TiSi2 (space group Cmcm), Cr replacing Ti by RPBE on r2SCAN geometries (remark: not checked against measurements) → solution energy (against bulk Cr and bulk Ti) 1.88 eV
polar o-HfO2 with 6.25% of the cations replaced by La and 1.56% of the O sites left vacant as compensation, (001) film, -1% biaxial strain, Hf30La2O63 SQS cell, homogeneous polarization switching via the tetragonal phase by r2SCAN (remark: not checked against measurements; the tetragonal structure is distorted) → switching barrier 75.0 meV per formula unit, energy of the reversed state relative to the start, with the dopants left in place 48.1 meV per formula unit, spontaneous polarization (half the charge switched along c) 48.7 μC/cm²